Calculated properties

BaPdO3 (space group P63/mmc) was studied in LDA, where its electron effective mass equals 0.90 m0.